Computed values

crystal  symmetry  case  theory  remark  result
(010) LiMnF4 surface  P21/c, no. 14  11.6 Å film  r2SCAN+rVV10  -  largest single-site spin moment (m_max) 3.420 Bohr magnetons
RbK2NbO4  I-42m  (100) surface, 8.9 Å film  HSE  -  electron affinity (EA) 2.3 eV
Ti6C5O  C2/m, no. 12  neutral carbon vacancy (site 3 of 3), 36-atom cell, from the pure elements  HSE  doubtful: it includes the strain energy of another functional's geometry  formation energy 1.1 eV
lithia  Fm-3m, no. 225  cadmium replacing lithium, 6.25% Cd  MVS  -  total spin magnetic moment of the cell 0.969 Bohr magnetons; largest single-site spin moment (m_max) 0.165 Bohr magnetons
BaPd2Ga  R-3m, no. 166  -  GGA-PBEsol  -  softest optical mode frequency at q = 0 (negative if unstable) 56.33 cm^-1
InSiTe3  P-31m, no. 162  lutetium replacing indium, 1 in 6  rVV10  -  ΔE_sub -2.4 eV
Ca5Cu2Cd  Fmmm, no. 69  sodium replacing calcium (9-fold site), 1 in 20  HSE12s  -  near-Fermi-level density of states (DOS, window half-width ≈ 0.4 eV) 0.559 states/eV per atom
Co4NiCu2  R-3m  -  EAM (force field)  -  bulk modulus K 155 GPa